DFT results

crystal & symmetry & case & method & remark & result \\
\hline
rhombohedral TiBaO$_3$ & R3m & Fe at an interstitial site & r2SCAN & this charge state isn't settled & distance from the Fe atom to its nearest neighbour, O (charge -2) 1.83 Å \\
rhombohedral perovskite AlLaO$_3$ & - & Fe-for-Al substitution & HSE06 & this charge state isn't settled & distance from the Fe atom to its nearest neighbour, O (charge +3) 1.83 Å; displacement of the Fe atom from the lattice site (charge +3) 0.00 Å; distance from the Fe atom to its nearest neighbour, O (charge +2) 1.84 Å; displacement of the Fe atom from the lattice site (charge +2) 0.00 Å; distance from the Fe atom to its nearest neighbour, O (charge +1) 1.84 Å; displacement of the Fe atom from the lattice site (charge +1) 0.00 Å \\